Computed values

[DFT-PBEsol] orthorhombic Cu₂Ni₅ [Immm]: E_f = 0.0 eV/atom
[LAK] rhombohedral InPbAsSe [R3m] (remark: doubtful: it includes the strain energy of another functional's geometry): E_f = -0.4 eV/atom